Computed values

At the GGA-PBEsol level, WHfZrO6 [P312] (remark: doubtful: the cells may be in different spin or electronic states, so their differences needn't come from the stated change; without LO-TO splitting) shows a top zone-centre optical mode of 653 cm-1.
According to PET-OMat-S (machine-learned potential), In₄Ga₃P₃As₄ [#160] (+1.5% uniaxial strain along [0001]) (remark: without LO-TO splitting) has a top zone-centre optical mode of 332 cm-1.
According to PET-OMAD-S (machine-learned potential), Ga₃AlP₂Sb₂ [#160] (-2.4% uniaxial strain along [11-20]) has a cell volume per atom of 24.0 Å^3/atom.
According to r²SCAN, TiNbCu [#129] has a formation energy per atom of -0.08 eV atom⁻¹.
According to PET-OMat-S (machine-learned potential), K₂Na₂HfTe₄ [#21] (remark: without LO-TO splitting) has a top zone-centre optical mode of 212 cm-1.
At the r²SCAN level, YTlSe₂ [#194] (+1% biaxial strain in the (0001) plane) shows a lattice strain Δd/d0 of the (0001) planes of -0.706 %.
At the BEEF-vdW level, InSn [#11] shows a DOS near EF (about ±0.2 eV) of 0.510 states/eV per atom and an average Fermi velocity of 10.21 10⁵ m/s.
According to PET-OMat-S+D3(BJ) (machine-learned potential), Zn5S2Te3 [Imm2] has a B0 of 57 GPa.